[vdW-DF-cx] Sn3CGe2 (I-4m2): ΔEf = 0.48 eV per atom
[MACE-MPA-0 (machine-learned potential)] ZrTa2TiSi4 (Pmm2): ΔEf = -0.38 eV per atom
[r2SCAN meta-GGA] NbNH (Pmn2_1, #31): ΔEf = -0.61 eV per atom
[GGA-PBEsol] MgZn5O6 (P3m1, #156): ΔEf = -1.67 eV per atom
[GGA-PBEsol] Pb2SnTi3O9 (P4/mmm): ΔEf = -2.36 eV per atom
[PET-MAD-S 1.6 (machine-learned potential)] Tl2Ga2S3Se (Pm, #6): ΔEf = -0.45 eV per atom
[GGA-PBEsol] PdNiGe4 (R-3m): ΔEf = -0.23 eV per atom
[GGA-PBE] InAlO3 (I4/mcm, #140) (remark: doubtful: it includes the strain energy of another functional's geometry): ΔEf = -2.04 eV per atom